When a C atom (in C7H9Mn; bonded to 3 C and Mn) of the adsorbed product of the step O-H* + Mn(EtCp)2 → O-Mn(EtCp)* + EtCpH on α-cristobalite SiO2(101) with 4.9 single silanols per nm² (coverage 0.61 per nm²) is calculated with r2SCAN ΔSCF on r2SCAN+rVV10 geometries (remark: not checked against measurements; the free molecule's spin state is unsure; the product may have lower forms), the C 1s binding energy shift relative to C bonded to 4 H in gas-phase CH$_{4}$ is -1.31 eV, the C 1s BE shift, initial-state part (reference: C bonded to 4 H in gas-phase CH$_{4}$) is 0.93 eV and the screening term in ΔE$_{B}$(C 1s) relative to C bound to 4 H in CH$_{4}$(g) is -2.24 eV.